First-principles data

When near-interface oxygen vacancy in a-ZrO2/a-Al2O3 (1.7 Å into the amorphous ZrO2 from interface 2, at a site bonded to 1 Al + 2 Zr) is calculated with hybrid DFT (HSE06) (remark: one site in one model; shallow levels aren't counted; a nearby site is lower; a lower state of another sort isn't counted; includes a wider rearrangement of the stack; the carrier is trapped on other atoms nearby; a lower structure may be missing), the preferred charge state for a Fermi level at the valence band top of amorphous ZrO2 is 2 e and the stable charge q with the Fermi energy at the amorphous ZrO2 conduction-band edge is 0.00 e.
We ran HISS on near-interfacial H_i defect in an a-ZrO2/a-SiO2 stack (0.8 Å into the amorphous SiO2 from interface 1, bonded to 1 O at charge +1, bonded to 1 Zr at charge -1) (remark: one site in one model; shallow levels aren't counted; includes a wider rearrangement of the stack; its depth differs with its charge) and found that its preferred charge state for a Fermi level at the valence band top of amorphous ZrO2 is 1 e and its stable charge q with the Fermi energy at the amorphous ZrO2 conduction-band edge is -1 e.